Calculated properties

thermal ALD of Mo on Mo(110) from MoCp2Cl2, then chd, doses: 10 Pa for 2 s then 100 Pa for 10 s, with 5 s purges, chd: 1,3-cyclohexadiene / a mean-field microkinetic model on RPBE//rev-vdW-DF2 (worse than guessing on published processes) (remark: this model missed its lab check; the precursor already loosens a ligand as it lands; the model has no sink for the precursor's carbon, so any that stays limits growth; no growth of Mo, with solid C favoured; that may be false, as this functional puts deposition too far uphill) / net Mo growth per cycle (100 °C) 0.00 atoms/nm² / net Mo growth per cycle (200 °C) 0.00 atoms/nm² / net Mo growth per cycle (300 °C) 0.00 atoms/nm² / net Mo growth per cycle (400 °C) 0.00 atoms/nm²
thermally activated (plasma-free) ALD of Mo5Si3 on Mo5Si3(110) with Si termination, exposures in the order MoO2Br2, Si2Cl6, H2, doses: 10 Pa for 2 s then 100 Pa for 10 s then 100 Pa for 10 s, with 5 s purges / a mean-field microkinetic model on r2SCAN+rVV10//rev-vdW-DF2 (worse than guessing on published processes) (remark: this model missed its lab check; saturation is unsure, as dense layers rebuild the surface; no growth of Mo5Si3, with solid SiO2 favoured; that may be false, as this functional puts deposition too far uphill) / net Mo growth per cycle (100 °C) 0.00 atoms/nm² / net Si growth per cycle (100 °C) 0.00 atoms/nm² / net Mo growth per cycle (200 °C) 0.00 atoms/nm² / net Si growth per cycle (200 °C) 0.00 atoms/nm² / net Mo growth per cycle (300 °C) 0.00 atoms/nm² / net Si growth per cycle (300 °C) 0.00 atoms/nm²
thermal ALD of MoSi2 on Si-terminated hexagonal MoSi2(10-11) from Mo(C6H6)2, then SiH4, then H2, doses: 10 Pa for 2 s then 100 Pa for 10 s then 100 Pa for 10 s, with 5 s purges / a mean-field microkinetic model on optB88-vdW//rev-vdW-DF2 (worse than guessing on published processes) (remark: this model missed its lab check; the model has no sink for the precursor's carbon, so any that stays limits growth; no growth of MoSi2; that may be false, as this functional puts deposition too far uphill; the lack of growth may be false, as a ligand can't leave in the model) / net Mo growth per cycle (100 °C) 0.00 atoms/nm² / net Si growth per cycle (100 °C) 0.00 atoms/nm²